Simulation summary

compound; system; functional; remark; result
gaseous CH3CHF2; name: 1,1-difluoroethane; binary-encounter-Bethe (BEB) theory on Hartree-Fock orbitals with an ωB97M-V threshold; not checked against measurements; "electron-impact ionization rate coefficient (Maxwellian electrons, kT = 2 eV) 2.6e-17 m³/s; electron-impact ionization rate coefficient (Maxwellian electrons, kT = 3 eV) 3.7e-16 m³/s; electron-impact ionization rate coefficient (Maxwellian electrons, kT = 5 eV) 3.8e-15 m³/s; electron-impact ionization rate coefficient (Maxwellian electrons, kT = 10 eV) 2.9e-14 m³/s"
CaF₂(111) surface; reaction CaBr* + F* → Ca vacancy + CaFBr(g) at a top Ca atom (originally bonded to 7 F), 1.52 nm² cell; RPBE//r2SCAN+rVV10; not checked against measurements; desorption energy of the etch product 4.45 eV
m-HfO₂; Si–Mg complex (Si_Hf–Mg_Hf), charge -2; DFT (r2SCAN); such values missed their lab check, which had only other elements; "initial-state Hf 4f binding-energy shift from the perfect crystal (one atom 3.1 Å from the defect's centre) -0.27 eV; initial-state Hf 4f binding-energy shift from the perfect crystal (one atom 3.9 Å from the defect's centre) -0.59 eV"
β-ZrF₄ (1̄11) surface; reaction ZrCl4* → Zr vacancy + ZrCl4(g) at a top Zr atom (originally bonded to 6 F), 1.80 nm² cell; RPBE//r2SCAN+rVV10; "not checked against measurements; a state may be metastable"; desorption energy of the etch product -1.48 eV
pyridine-loss channel leading to Ni(CO)₂⁻ in gas-phase DEA to Ni(CO)₂·py; py: pyridine; B2GP-PLYP-D3(BJ)//ωB97X-D3(BJ); "not checked against measurements; the double hybrid and the other functionals disagree; spin-contaminated"; thermochemical threshold energy at 0 K 2.75 eV
GaN(101̄0) (clean surface); "C atom (in C2H5S; bonded to 2 H, C and S) of reacted EtSH (split into C2H5S (on Ga) and H (on N)), coverage 1.01 per nm²"; HSE06 ΔSCF on r2SCAN+rVV10 geometries; "its lab check passed, but had no case like this; other products may be lower"; core-level C 1s binding energy (from the vacuum level of the adsorbate-free surface, calibrated to one measured line) 289.76 eV
chain-C6 adsorbed on Al/Ni-terminated NiAl(110); chain-C6: a chain of bare carbon atoms; r2SCAN+rVV10//rev-vdW-DF2; the same calculation in rev-vdW-DF2 missed its lab check; formation energy (against CH4(g) and H2(g)) 12.66 eV
bixbyite In₂O₃; C-on-O substitution, charge -1, 1 unpaired electron, no free-carrier scattering, 1e20 defects/cm³, 300 K, relaxation-time approximation; PBEsol (partly with r2SCAN force constants) + T-matrix and Boltzmann transport; "the same calculation in r2SCAN missed its lab check on dopants that give free carriers; the defect's scattering is probably a little low; leaves out scattering by the defect's spin or reorientation; the change in the bonds probably reaches beyond the atoms calculated"; "phonon frequency (below which 50% of the heat is carried) 1.4 THz; phonon mean free path (below which 50% of the heat is carried) 120 nm"